First-principles data

r2SCAN+rVV10 on rev-vdW-DF2 geometries gives an ordered monolayer of the thiol C11H25NS (R-SH → RS* + ½ H2, R = 11-aminoundecyl) on bare Al(111) (3.63 molecules per nm², 1 per cell) (remark: not checked against measurements; a thicker slab binds a little more weakly) a reaction energy per molecule (from the uncoated surface and the gas, negative if favourable) of -2.17 eV.
r2SCAN gives a Ge vacancy defect (VGe) in alpha-quartz germanium dioxide (overall spin moment 0 μB when the defect charge is 0, 1 μB when it is -1, metastable arrangement when it is -1) (remark: one charge is never the lowest (negative U); such values missed their lab check) a relaxation energy (charge 0, from the geometry of charge -1) of 1.72 eV, a Huang Rhys factor (charge 0, from the geometry of charge -1) of 75, an effective phonon energy (charge 0, along the 0/-1 configuration coordinate) of 20 meV, an effective phonon energy (charge -1, along the 0/-1 configuration coordinate) of 16 meV and an emission width at 0 K (hole capture at charge -1) of 0.48 eV.
a collision-limit estimate on CCSD(T)//PBE0-D3(BJ) gives the gas-phase reaction GeCl3(O2CH) → GeCl3 + O2CH (remark: not checked against measurements; a large T1 diagnostic; the program warned about an electronic state) a log10 of an upper bound on the high-pressure rate constant in s⁻¹ (200 °C) of -23.2, a log10 of an upper bound on the high-pressure rate constant in s⁻¹ (300 °C) of -15.8 and a log10 of an upper bound on the high-pressure rate constant in s⁻¹ (400 °C) of -10.6.
PBEsol predicts that adsorbed atomic Si on the (111) surface of Cu in Fm-3m (unreconstructed, with the A step (close-packed, with a square microfacet), on the vicinal (557) surface with terraces 12.4 Å wide, one Si per 7.6 Å of step, with Si at the step, bonded to 2 Cu of the step's foot, 2 Cu of the step's edge and 1 Cu of the terrace) (remark: converged only to about 0.04 eV) has a change in the work function from the clean surface's of 0.14 eV.
rev-vdW-DF2 gives the band of the O-H stretch of OH bonded to Si (one mode per cell) at the reacting site after the step O-H* + RuCpEt(CO)2 → O-Ru(C5H5)(CO)2* + C2H6 on low-cristobalite SiO2(101) (single-silanol coverage: 4.9 nm⁻²) (supercell cross-section 1.6 nm²) (remark: the product may have lower forms) a mean length of the stretching bonds of 0.975 Å.
binary-encounter-Bethe (BEB) theory on G0W0 levels//ωB97X-D3(BJ) gives gaseous RuClBr (name: bromochlororuthenium) (remark: not checked against measurements) a peak total electron-impact ionization cross section of 13.3 Å² and an electron energy at the peak of the ionization cross section of 67 eV.
harmonic transition-state theory on RPBE//rev-vdW-DF2 gives the surface reaction CF3CHCHC(CF3)O* → CF3CCHC(CF3)O* + H* over θ-CuAl2(101) (Al/Cu termination) (remark: the surface itself rearranges) a log10 of the forward rate constant in s⁻¹ (200 °C) of -1.6, a log10 of the forward rate constant in s⁻¹ (300 °C) of 1.0 and a log10 of the forward rate constant in s⁻¹ (400 °C) of 2.9.
ωB97M-V/SMD//B3LYP-D4 gives OH⁻-induced splitting of In(OH)2(H2O)-OIn(OH)2(H2O) (In2O3 model cluster) at its In–O bond under aqueous conditions (hydrolytic pathway, 1 M etchant, 3 added explicit waters) (remark: this method missed its lab check; includes the metal's uptake of water; the metal may hold too few waters; forms with a further bridge, which can be much lower, were left out) an electronic energy of the reactant complex relative to the separated reactants of -152.2 kJ/mol and an electronic energy of the product complex relative to the separated reactants of -120.8 kJ/mol.
RPBE + harmonic transition-state theory on rescaled r2SCAN geometries and vibrations gives I hopping between interstitial positions in tetragonal dititanium nitride in P42/mnm (along the [001] axis of most rapid transport, exposed to HI and H2 at 1 bar each, treated as a dilute solid solution with no compound precipitation) (remark: not checked against measurements; the lowest interstitial has a host atom off its site, which may take a high barrier to reach; in the undisturbed crystal it would dissolve less, bind to vacancies more strongly and perhaps move faster; the small cell strains the interstitial, raising its energy; the small cell strains the saddle, raising its energy; one saddle of the network is mostly a move of host atoms, with an assumed prefactor; reaching this path from the most stable site may cost more) a log10 of the permeability in atoms/(m s) (100 °C) of -85.2, a log10 of the permeability in atoms/(m s) (400 °C) of -40.1 and a log10 of the permeability in atoms/(m s) (800 °C) of -19.1.
HSE06 on r2SCAN geometries predicts that an O atom (bonded to 1 In, 2 Ga and 1 Zn; to 2 Ga and 1 Zn without the defect; 3.28 Å from the defect) at an O vacancy holding one H (charge -1; as H on metal; the missing O was bonded to 2 Ga and 1 Zn; nearest metals Ga at 1.5 Å, Ga at 1.7 Å, Zn at 2.3 Å, Ga at 3.2 Å and Ga at 3.3 Å) in amorphous mixed oxide of indium, gallium and zinc in the atomic proportions 1:3:2 (remark: such values missed their lab check; a learned potential made the glass; metals trap two of the electrons, and in HSE06 such forms are almost never as stable as charge +1) has a quadrupole coupling C_Q of ¹⁷O of -3.32 MHz.
r2SCAN+rVV10 predicts that Cr on Ge's site in cristobalite-like GeSe2 in I-42d has a Bader charge of the Cr atom (defect charge -3) of 1.20 e.
r2SCAN predicts that a Zn atom (bonded to 4 O at 1.92 to 2.00 Å) in amorphous mixed oxide of indium, gallium and zinc in the atomic proportions 1:3:6 (no defects, quench #8) (remark: such values missed their lab check; a learned potential made the glass) has a quadrupole coupling C_Q of ⁶⁷Zn of 23.9 MHz and a field-gradient asymmetry η of 0.30.
r2SCAN gives a Si vacancy with added 2 H near the interface of Si3N4 on Si(001) (1.2 Å into the Si from interface 1) (remark: one site in one model; one charge is only metastable; the same calculation in HSE06 missed its lab check) a transition level above valence band of Si (-1/-2) of 1.23 eV.
r2SCAN gives F on N's site with added H near the interface of Si3N4 on the polar faces of GaN (6.1 Å into the GaN from interface 1, the Ga face, (0001), of GaN against Si3N4) (remark: one site in one model; not checked against measurements) a binding energy (positive if bound) relative to a free H atom (charge +2 before and after) of 0.60 eV, a binding energy (positive if bound) relative to a free H atom (charge +1 before and after) of 2.69 eV, a binding energy (positive if bound) relative to a free H atom (Fermi level at the VBM of GaN) of 2.52 eV, a binding energy (positive if bound) relative to a free H atom (Fermi level at mid-gap of GaN) of 1.60 eV and a binding energy (positive if bound) relative to a free H atom (Fermi level at the CBM of GaN) of 2.09 eV.
PW6B95-D3(BJ)//ωB97X-D3(BJ) gives the gas-phase oxidative addition Mo(EtCp)2 + SiH4 → MoH(EtCp)2(SiH3) (remark: the same calculation in ωB97M-V missed its lab check on transition metals' reaction enthalpies) a reaction enthalpy at 298 K of -151.8 kJ/mol.
r2SCAN predicts that diffusion of the interstitial O along the coincidence interface of tetragonal MoSi2(110) with Ru(0001) (commensurate 7:19 supercell, rotated 4.2°, with Ru strained 1.6%/1.3%) (remark: this method missed its lab check; an idealized interface) has a migration barrier (along [-111]) of 1.31 eV, a migration barrier (in the plane, perpendicular to [-111]) of 1.31 eV, a migration barrier in the easiest direction minus the bulk's of 0.45 eV and a migration barrier in the easiest direction minus the bulk's, plus the segregation energy of -1.32 eV.